First-principles data

[SevenNet-0 (machine-learned potential)] GeZnO2 (space group P3m1): cell volume per atom = 15 Å³ per atom
[PET-MAD-S 1.6 (machine-learned potential)] Ga3PSb2 (space group I-4m2): cell volume per atom = 26 Å³ per atom
[r2SCAN] KCaZrTaO6 (space group F-43m), external pressure of 2 GPa: cell volume per atom = 13 Å³ per atom
[GFN1-xTB (tight binding)] ordered W0.5Mo0.5S0.5Se1.5 (space group P3m1), -1.5% (0001) biaxial strain: cell volume per atom = 18 Å³ per atom